DFT results

slab model of the tetragonal Hf0.5Zr0.5O2 (101) surface (P42/nmc, free-standing, 6 cation layers), indices on the 3.6×3.6×5.2 Å cell, Hf/Zr in alternate planes, no passivation, 2 Sc_Hf and 1 V_O per 45 Å² supercell, dopants directly beneath the surface cation layer by PBEsol on r2SCAN+rVV10 geometries (remark: the same calculation in r2SCAN+rVV10 missed its lab check; the doped film is only metastable; the doped film is only metastable with the dopants in the middle; includes a rearrangement of a face with the dopants in the middle) => E_seg (vs. film center, < 0 favorable) -0.483 eV per Sc